When a neutral Ti vacancy in TiMnCo4 in F-43m (24-atom cell) is calculated with GGA-PBEsol, the mean outward shift of the defect site's first shell of neighbours is -0.023 Å and the largest shift of a host atom is 0.060 Å. We ran r²SCAN on the neutral Ta vacancy (next to 4 Mo and 10 Ta) in Ta<sub>3</sub>Mo in P4/nmm (32-atom cell) (remark: doubtful: the result may have an error that comes from the set-up or the analysis) and found that its mean outward shift of the defect site's first shell of neighbours is -0.024 Å. When the neutral In vacancy in Zr<sub>8</sub>In<sub>2</sub>C<sub>3</sub>N<sub>3</sub> in P-3m1 (48-atom cell) is calculated with r²SCAN, the mean outward shift of the defect site's first shell of neighbours is -0.010 Å and the largest shift of a host atom is 0.062 Å. We ran r²SCAN on neutral Mo on the W site in ordered W<sub>0.5</sub>Mo<sub>0.5</sub>Rh in I4/mmm (32-atom cell) and found that its mean outward shift of the defect site's first shell of neighbours is 0.000 Å and its largest shift of a host atom is 0.007 Å. When a neutral Mn vacancy in MnPt2Ni5 in Pmmm (32-atom cell) is calculated with GGA-PBEsol, the mean outward shift of the defect site's first shell of neighbours is -0.029 Å and the largest shift of a host atom is 0.039 Å. When neutral Ti on the Pd site in TiPd<sub>4</sub> in I4/m (30-atom cell) is calculated with r²SCAN, the mean outward shift of the defect site's first shell of neighbours is -0.009 Å and the largest shift of a host atom is 0.185 Å. We ran r²SCAN on the neutral Ga vacancy in CaYIr<sub>2</sub>Ga in C2 (35-atom cell) and found that its mean outward shift of the defect site's first shell of neighbours is 0.194 Å and its largest shift of a host atom is 0.202 Å. When neutral P on the Al site (site 5 of 6) in Al<sub>6</sub>P<sub>3</sub>AsSb<sub>2</sub> in Pm (24-atom cell) is calculated with r²SCAN, the mean outward shift of the defect site's first shell of neighbours is 0.039 Å and the largest shift of a host atom is 0.109 Å. When a neutral Hf vacancy in CuInHfO4 in Pmc21 (28-atom cell) is calculated with r²SCAN, the mean outward shift of the defect site's first shell of neighbours is 0.173 Å and the largest shift of a host atom is 0.877 Å. When the neutral Sn vacancy in HfSnS<sub>2</sub> in R-3m (36-atom cell) is calculated with GGA-PBEsol, the mean outward shift of the defect site's first shell of neighbours is -0.002 Å and the largest shift of a host atom is 0.146 Å. We ran r²SCAN+D3(BJ) on the neutral S vacancy in CdHg<sub>2</sub>S<sub>2</sub>Se in C2 (24-atom cell) and found that its mean outward shift of the defect site's first shell of neighbours is -0.113 Å and its largest shift of a host atom is 0.844 Å. When the neutral Ag vacancy in AgGa<sub>3</sub>Al in P6<sub>3</sub>mc (40-atom cell) is calculated with r²SCAN, the mean outward shift of the defect site's first shell of neighbours is -0.078 Å and the largest shift of a host atom is 0.163 Å. When neutral Zr on the Ag site in Zr<sub>2</sub>AgAl in P4/mmm (32-atom cell) is calculated with r²SCAN, the mean outward shift of the defect site's first shell of neighbours is 0.043 Å and the largest shift of a host atom is 0.072 Å. We ran r²SCAN on neutral Y on the Pt site in YPt<sub>2</sub>Cu in P4/mmm (32-atom cell) and found that its mean outward shift of the defect site's first shell of neighbours is 0.080 Å and its largest shift of a host atom is 0.162 Å. When the neutral Zr vacancy (site 2 of 3) in ordered Hf<sub>0.625</sub>Zr<sub>0.375</sub>C in P3m1 (48-atom cell) is calculated with r²SCAN, the mean outward shift of the defect site's first shell of neighbours is 0.047 Å and the largest shift of a host atom is 0.083 Å. We ran r²SCAN on neutral Pd on the Sc site (site 1 of 3) in Sc<sub>5</sub>PdNi<sub>4</sub> in P4/mmm (40-atom cell) and found that its mean outward shift of the defect site's first shell of neighbours is 0.038 Å and its largest shift of a host atom is 0.264 Å.